{"formula": "aluminium (Al)", "sg": "Fm-3m", "case": "Br–vacancy complex, nearest neighbors of Br: 12 Al", "xc": "RPBE on rescaled r2SCAN geometries", "remark": "not checked against measurements; the small cell strains the interstitial, raising its energy", "binding energy of interstitial Br to the vacancy (positive if they attract, without zero-point energy) [eV]": 2.95, "binding energy of interstitial Br to the vacancy (positive if they attract, with zero-point energy from r2SCAN) [eV]": 2.97}
{"formula": "titanium monoaluminide (TiAl)", "sg": "P4/mmm", "case": "Br at a vacancy trap on the Al sublattice, Br coordination: 8 Ti + 4 Al", "xc": "r2SCAN+rVV10 on rescaled r2SCAN geometries", "remark": "not checked against measurements; run without spin, though r2SCAN would give the crystal moments", "binding energy of interstitial Br to the vacancy (positive if they attract, without zero-point energy) [eV]": 4.80, "binding energy of interstitial Br to the vacancy (positive if they attract, with zero-point energy from r2SCAN) [eV]": 4.82}
{"formula": "cobalt monoaluminide (CoAl)", "sg": "Pm-3m", "case": "Br at a vacancy trap on the Al sublattice, Br coordination: 8 Co + 6 Al", "xc": "RPBE on rescaled r2SCAN geometries", "remark": "not checked against measurements; run without spin, though r2SCAN would give the crystal moments; the small cell strains the interstitial, raising its energy", "binding energy of interstitial Br to the vacancy (positive if they attract, without zero-point energy) [eV]": 6.76, "binding energy of interstitial Br to the vacancy (positive if they attract, with zero-point energy from r2SCAN) [eV]": 6.79}
{"formula": "titanium monosilicide (TiSi)", "sg": "Pnma", "case": "Br at a vacancy trap on the Ti sublattice, 4 Si and 4 Ti around the Br atom, Si of the host moved out of lattice position", "xc": "RPBE on rescaled r2SCAN geometries", "remark": "not checked against measurements; the lowest interstitial has a host atom off its site, which may take a high barrier to reach; in the undisturbed crystal it would dissolve less, bind to vacancies more strongly and perhaps move faster; the small cell strains the interstitial, raising its energy", "binding energy of interstitial Br to the vacancy (positive if they attract, without zero-point energy) [eV]": 4.37, "binding energy of interstitial Br to the vacancy (positive if they attract, with zero-point energy from r2SCAN) [eV]": 4.37}